DFT results

r2SCAN+rVV10 gives a free-standing (0001) film of 2 cation layers cut from wurtzite (P63mc) AlN (2×2 cell, with 3 × (OH⁻ added on the positive face and H⁺ added on the negative face) per 33 Å² cell) (remark: not checked against measurements; it may have no barrier to the lower form; only metastable) an average nearest-neighbour bond length in cation plane 1 starting from the polarisation's positive face of 1.879 Å and an average nearest-neighbour bond length in cation plane 2 starting from the polarisation's positive face of 1.878 Å.
r2SCAN+rVV10//rev-vdW-DF2 gives the reaction Ru(CO)5* → Ru(CO)4* + CO* on Ru(0001) (remark: the same calculation in rev-vdW-DF2 missed its lab check; a ligand is bound by another atom than usual; it probably has a faster way to split) a reaction barrier measured from the adsorbed reactant of 0.08 eV.
RPBE + harmonic transition-state theory on rescaled rev-vdW-DF2 geometries and vibrations predicts that outward F diffusion at stepped Mo(321) (θ_F = 10.8 nm⁻² (6 atoms/cell), least-bound atom, IS: lowest minimum at depth 2.15–4.3 Å, FS: lowest subsurface minimum at depth ≤ 2.15 Å, rest of the adlayer still adsorbed) (remark: not checked against measurements) has a log₁₀(k/s⁻¹) at 200 °C of 10.6, a log₁₀(k/s⁻¹) at 300 °C of 11.1 and a log₁₀(k/s⁻¹) at 400 °C of 11.4.
RPBE//PBE0-D3(BJ) predicts that the gas-phase reaction CH2CCHNH2 → CH2CCH + NH2 (remark: not checked against measurements) has an enthalpy of reaction at 298 K of 300.7 kJ/mol.
r2SCAN+rVV10 with HSE06 band edges gives germanium on the aluminum site in ordered Ga<sub>0.5</sub>Al<sub>0.5</sub>Sb (No. 115) (chemically ordered alloy, elemental reservoirs (Δμ<sub>i</sub> = 0 for all species)) (remark: not checked against measurements) a defect formation energy at mid-gap of 0.96 eV and a most stable charge state with the Fermi level at midgap of 1 e.
r2SCAN+rVV10 predicts that the reaction Zn(OCH3)* + F* + Si(CH3)3(OCH3)(g) → Zn(OCH3)2* + SiF(CH3)3(g) at the added Zn atom (originally bonded to 5 F) on ZnF<sub>2</sub> (110) with one ZnF<sub>2</sub> unit added (surface unit cell of 1.65 nm²) (remark: not checked against measurements) has a reaction energy of the ligand uptake step of -0.39 eV.
HSE06-D3(BJ)//r2SCAN+rVV10 gives the etch step (*Ge)3GeF + HCl(g) → (*Ge)2GeClF + *GeH (HCl breaking the Ge-Ge back bond) on F-terminated Ge(111) with one F per top-layer Ge atom (surface unit cell of 1.25 nm²) (remark: r2SCAN+rVV10 missed its lab check on barriers) an activation energy from the adsorbed state of 1.65 eV, an E<sub>TS</sub> − E<sub>separated</sub> reactants of 1.53 eV, a transition-state energy relative to the final state, E<sub>TS</sub> − E<sub>FS</sub> of 1.19 eV and a maximum energy climb along the reaction path, from any state to a later one of 1.65 eV.
optB88-vdW on rev-vdW-DF2 geometries predicts that an ordered monolayer of the phosphonic acid C8H19O3P (R-PO(OH)2 → RPO3H* + H*, R = octyl, H* on a surface anion) on unfunctionalized MgO(100) (molecules packed at 3.79 per nm², 1 to a cell) (remark: not checked against measurements) has an energy of reaction per attached molecule starting from the unfunctionalised substrate and the gas (negative if downhill) of -3.20 eV.
r2SCAN on HSE06 geometries gives osmium on the zirconium site in monoclinic zirconium(IV) oxide (No. 14) (charge -3, spin 1/2, about C1 symmetry, nucleus: Zr with 7 O at 2.10 to 2.25 Å, 2.9 Å from the atom with the most spin) (remark: not checked against measurements; this charge is never the stable one) an e²qQ/h (⁹¹Zr) of -27.5 MHz.
DFT (r2SCAN) gives an O atom (neighbours In at 2.05 Å (which has 5 O), In at 2.09 Å (6 O), In at 2.29 Å (4 O); 2.26 Å from the defect) at an O vacancy with one H 3.4 Å away (charge -1; as H on metal; the missing O was bonded to 3 In and 1 Zn; the metals nearest to the vacant site are Ga at 1.6 Å, In at 1.7 Å, In at 2.4 Å, Zn at 3.0 Å and In at 3.6 Å) in amorphous In-Ga-Zn oxide (In:Ga:Zn = 2:1:1) (remark: not checked against measurements; a learned potential made the glass; metals trap two of the electrons, and in HSE06 such forms are almost never as stable as charge +1; without the cell's charged background, about 0.2 eV higher per unit of positive charge; with the core hole its sign may differ) an initial-state ΔBE(O 1s) vs. the O mean in the defect-free film of -0.61 eV and a defect-induced initial-state shift in the O 1s binding energy of the same atom of -0.83 eV.
PW6B95-D3(BJ)//ωB97X-D3(BJ) predicts that the gas-phase reaction of Ru(CH<sub>2</sub>CHCH<sub>2</sub>)<sub>2</sub> with SiH<sub>2</sub>Cl<sub>2</sub> giving the oxidative-addition product Ru(CH<sub>2</sub>CHCH<sub>2</sub>)<sub>2</sub>(SiH<sub>2</sub>Cl)Cl (remark: the same calculation in ωB97M-V missed its lab check on activation energies) has an enthalpy change at 298 K from the separated reactants to the singlet activated complex of step 2 of 2 of -52.3 kJ/mol.
HISS gives interstitial H near the interface of HfO2 on Ga-terminated GaAs(001) (5.4 Å into the GaAs from interface 2, the lower cation-terminated (001) face of GaAs against HfO2, bonded to 1 As + 1 Ga at charge +1, bonded to 1 Ga at charge -1, Fermi level at the VBM of GaAs, against H2 molecules) (remark: one site in one model; its depth differs with its charge; not checked against measurements) a defect formation energy E<sub>f</sub> for q = -1 of 2.71 eV.